| compound | symmetry | theory | ΔEf [eV per atom] |
|---|---|---|---|
| CsPr₅Ru₉Ir₃Si₁₀Sb₂ | Pmm2 | r²SCAN | -0.8 |
| intermetallic Rh₂TiIn | C2/m | r²SCAN | -0.7 |
| IrPd6Au2Zn9 | Cmmm | r²SCAN | -0.5 |
| titanium nitride (Ti₅N₆) | C2/m | r²SCAN | -1.8 |